DFT results

According to r2SCAN+rVV10, tetrakis(dimethylamido)zirconium adsorbed on a full inhibitor layer of aniline (bound by aniline → C6H6N* + ½ H2; 4.5 per nm²) on TiN(100) (clean surface) (1.78 nm² cell) (remark: its electronic state is in doubt) has a closest Zr···H contact, Zr of the molecule to H of an inhibitor of 3.18 Å, a precursor Zr height relative to the top of the undisturbed layer (highest heavy atom) of 3.8 Å and a q_Bader of the adsorbed molecule of 0.01 e.